First-principles data

Compound  Symmetry  Functional  Remark  Result  measured
TlLu<sub>3</sub>Sc<sub>4</sub>O<sub>12</sub>  No. 6  an optimally tuned hybrid (PBE-based)  -  tuned amount of Fock exchange in the short range 25.3 %; spread of the Wannier function used for tuning 1.99 Å²  -
Y<sub>2</sub>TeI<sub>4</sub>  No. 11  r2SCAN+D4  the crystal is unstable  reaction energy for loss of iodine as a solid 0.88 eV per atom  -
strontium magnesium molybdate  No. 87  r2SCAN+rVV10  -  formation energy from the elements -3.0 eV per atom  -
CuPtO<sub>2</sub>  No. 53  DFT (r2SCAN)  -  net magnetization 0.0 μB/atom  -
SrMnAs<sub>2</sub>  No. 129  DFT (r2SCAN)  -  maximum magnetic moment on an individual atom 3.88 Bohr magnetons; saturation magnetization 0.00 T; unsigned degree of spin polarisation at E<sub>F</sub> 0.0 %; energy of the lowest non-ferromagnetic order relative to the ferromagnetic state -501 meV per magnetic atom  -
Gd<sub>2</sub>ZrPt<sub>5</sub>Se  No. 139  DFT (r2SCAN)  -  volume per atom 19 Å^3/atom  -
TlSnTe2  I-42m  DFT (r2SCAN)  -  volume per atom 35 Å^3/atom  -
Sr<sub>3</sub>PCl<sub>3</sub>  No. 221  G0W0 from r2SCAN  -  minimum direct G0W0 band gap (r2SCAN starting point) 3.44 eV; difference between the direct and fundamental band gaps (G0W0 from r2SCAN) 0.00 eV  -
MoMnP  No. 62  DFT (r2SCAN)  -  D<sub>calc</sub> 7.87 g cm⁻³; E<sub>hull</sub> (compound itself excluded from the hull) 16 meV/atom; crystal binding energy relative to isolated atoms 4.58 eV per atom; DOS at E<sub>F</sub> 0.55 per eV per atom  -
Hf<sub>2</sub>SnO<sub>6</sub>  No. 29  DFT (r2SCAN)  -  formation energy from the elements -3.1 eV per atom  -
IrBi₂  P2₁/c, No. 14  DFT (r2SCAN)  -  volume per atom 26 Å^3/atom  -
NaLuW2O8  P-3m1  DD-r2SCANH with spin-orbit coupling  -  offset of the lowest direct gap above the band gap computed with DD-r²SCANH 0.02 eV  -
BaPtSi<sub>3</sub>  No. 107  DFT (r2SCAN)  -  shear modulus 58 GPa; Young modulus 145 GPa  -
chromium trioxide  No. 40  r2SCAN+U+rVV10  -  formation energy from the elements -1.5 eV per atom  formation enthalpy = -578 kJ/mol, or -1.5 eV/atom (298 K)
Li4Cr3MoO8  C2  hybrid DFT (HSE06)  -  maximum magnetic moment on an individual atom 2.44 Bohr magnetons; saturation magnetization 0.00 T  -
In<sub>2</sub>Po<sub>2</sub>Te  No. 160  r2SCAN+rVV10  -  formation energy from the elements -0.3 eV per atom  -